compound, case, functional, remark, isotropic hyperfine constant a(²⁵Mg) [MHz], anisotropic ²⁵Mg hyperfine coupling constant b (A∥ = a + 2b) [MHz]
rock-salt magnesium oxide, "magnesium–oxygen divacancy (Va_Mg–Va_O), charge -1, spin 1/2, about C4v symmetry, nucleus: Mg with 5 O at 2.02 to 2.14 Å, 3.12 Å from the atom with the most spin, mean of 4 alike", PBEsol on HSE06 geometries, the isotropic part lacks core polarization, -16.6, -1.42